{"formula": "Bi5SbSe2Te7", "sg": "P3m1", "case": "+1% biaxial strain in the (0001) plane", "xc": "r2SCAN+D3(BJ)", "volume [Å³/atom]": 33.4}
{"formula": "Cu2CoMn3O8", "sg": "P2/c", "xc": "PBE+U", "volume [Å³/atom]": 10.8}
{"formula": "WMoSSe3", "sg": "Cm", "case": "-1.6% biaxial strain in the (100) plane", "xc": "PET-OMat-S+D3(BJ) (machine-learned potential)", "volume [Å³/atom]": 18.9}
{"formula": "CrNb2CN2", "sg": "Immm", "case": "+3.6% biaxial strain in the (001) plane", "xc": "PET-OMat-S (machine-learned potential)", "volume [Å³/atom]": 11.0}
{"formula": "Rb2CdHfSe4", "sg": "P-6m2", "case": "+1.5% biaxial strain in the (0001) plane", "xc": "DFT (PBE)", "volume [Å³/atom]": 36.5}
{"formula": "luzonite-type In0.25Ga0.75As", "xc": "PBEsol+D3", "volume [Å³/atom]": 24.0}
{"formula": "FeCoW2O8", "sg": "P2", "xc": "DFT (PBE)", "volume [Å³/atom]": 11.2}
{"formula": "Cu4In3Sn", "sg": "Pmm2", "case": "-2% uniaxial strain along [100]", "xc": "PET-OMat-S (machine-learned potential)", "volume [Å³/atom]": 18.1}